formula	symmetry	system	functional	result
CdZn4Se5	I-4m2	on the lattice of MgZn4Se5	DFT-HSE06	avg. NN distance rNN 2.475 Å; mean distance between the cadmium site and the 4 closest atoms 2.617 Å
Cs2Li2ThO4	C2/m	on the lattice of Rb2Li2ThO4	DFT-r2SCAN	avg. NN distance rNN 2.207 Å; mean distance between the cesium site and the 6 closest atoms 2.996 Å
Mo2AsP	Imm2	on the lattice of Ta2AsP	DFT-r2SCAN	avg. NN distance rNN 2.540 Å; mean distance between the molybdenum site and the 6 closest atoms 2.574 Å
tetragonal AgAuGeTe4Zn	I-4	lattice parameters set to AgAuCdGeTe4 values	DFT-r2SCAN	avg. NN distance rNN 2.715 Å; mean distance between the zinc site and the 4 closest atoms 2.707 Å
rutile germanium(IV) oxide	P42/mnm	shear strain of +5.4% between the [001] and [100] directions	DFT-r2SCAN	avg. NN distance rNN 1.851 Å; d_min(O–first shell) 1.851 Å; longest O–X distance (X = first-shell neighbor) 1.908 Å
Ta2O5	Pmmn	+1.6% biaxial strain in the (100) plane, other dimensions held	DFT-r2SCAN	avg. NN distance rNN 1.897 Å; d_min(O–first shell) 1.840 Å; longest O–X distance (X = first-shell neighbor) 2.239 Å
orthorhombic Ge2Pd3PtSi2	Amm2	lattice parameters set to PtNi3Ge2Si2 values	DFT-r2SCAN	avg. NN distance rNN 2.389 Å; mean distance between the palladium site and the 6 closest atoms 2.459 Å
monoclinic lanthanum orthovanadate	P2/c	lattice parameters set to LaTaO4 values	DFT-r2SCAN	avg. NN distance rNN 1.863 Å; mean distance between the vanadium site and the 6 closest atoms 2.059 Å